First-principles data

crystal  symmetry  method  result
monoclinic Y4PdPt3  Pm, no. 6  r2SCAN  Fermi-level DOS projected onto Y 4d orbitals (per eV per Y atom) 0.75; Fermi-level DOS projected onto Pd 4d orbitals (per eV per Pd atom) 0.096; Fermi-level DOS projected onto Pt 5d orbitals (per eV per Pt atom) 0.11
monoclinic Li2FeSnO4  C2/c, no. 15  r²SCAN+U  b-axis hole mass mh,b 27 m₀
orthorhombic NaH2SI  Pmma, no. 51  r²SCAN+rVV10  H 1s orbital occupancy per atom 0.6; normalized first moment of the occupied H 1s projected density of states about the VBM -5.18 eV; S 3p orbital occupancy per atom 4.5; I 5p orbital occupancy per atom 5.7; normalized first moment of the occupied I 5p projected density of states about the VBM -0.61 eV
tetragonal Mn3Pd12As  P4/mmm, no. 123  r²SCAN + spin-orbit coupling  magnetocrystalline anisotropy K -0.29 MJ/m³; MAE -0.14 meV per magnetic atom; spin magnetisation 0.73 T
tetragonal IrAuIn4  P4/mmm, no. 123  r2SCAN  reflectance trough wavelength 500 nm; reflectance at the local minimum of the reflection spectrum 40 %
triclinic C16H10ClCuN5O  P-1, no. 2  r²SCAN+rVV10  dNN(C–H) 1.08 Å; minimum N–N interatomic distance 1.16 Å; dNN(C–O) 1.29 Å; dNN(C–N) 1.30 Å; minimum C–C interatomic distance 1.37 Å; dNN(C–Cl) 1.75 Å
Ca3Ni4P4  Immm  r2SCAN  perceptual lightness L* 72; a* coordinate in CIELAB color space -1; yellowness (b*) 8; C* 8
rhombohedral Sr2Mg2Al15  R-3m, no. 166  r2SCAN  average volume of strontium atoms by Bader partitioning 19.3 Å^3; average volume of magnesium atoms by Bader partitioning 6.5 Å^3; average volume of aluminum atoms by Bader partitioning 21.1 Å^3